DFT results

compound	case	method	mean bond length from Fe to the ligand's alcohol O [Å]	average distance from iron to the coordinated carboxyl oxygen [angstrom]	average Fe–Ow bond distance [angstrom]	H-bond count with outer waters (solute as donor)	number of H-bonds accepted by the solute from the outer waters
uncharged aqueous species [Fe(C₄H₃O₆)(H₂O)₃]	octahedral, sextet, ligand bound by 1 alcohol O and 2 carboxyl O, protonated at alcohol O; ligand, in any protonation state: L-tartrate	B3LYP-D4/C-PCM with 12 explicit outer waters	1.946	2.034	2.078	7	8
uncharged aqueous species [Fe(C₆H₅O₇)(H₂O)₃]	octahedral, sextet, ligand bound by 1 alcohol O and 2 carboxyl O, protonated at carboxyl O; ligand, in any protonation state: citrate	B3LYP-D4/C-PCM with 12 explicit outer waters	1.954	2.010	2.074	6	6